hydroxylated α-cristobalite SiO₂(101) (single silanols, 4.9 OH/nm²), reaction O-Sn(iPr)(NMe2)2* + H2O → O-Sn(iPr)(NMe2)(OH)* + HNMe2 (co-reactant's ligand exchange; following O-H* + Sn(iPr)(NMe2)3 → O-Sn(iPr)(NMe2)2* + HNMe2; the grafted Sn is bonded to one O of the surface), periodic cell with a 1.63 nm² cross section
functional: r2SCAN+rVV10
length of the new Sn-O bond in the product: 2.03 Å
length of the new H-O bond in the product: 0.98 Å